Simulation summary

DFT (r2SCAN) run on interstitial boron at the coincidence boundary between IrAl(110) and the Ta-terminated (0001) surface of WC-type TaN, Γ = 1/1.14 atoms/nm², 9:16 interface supercell, twisted by 5.9°, TaN lattice strained -0.4% and -4.2% (remark: not checked against measurements; an idealized interface, with no sites tried inside the TaN; the host has moments that may be an artifact; the conductor would break within itself first) finished: fracture-surface segregation energy of an interstitial solute relative to bulk IrAl, solute on the IrAl side (negative if bound) = -4.33 eV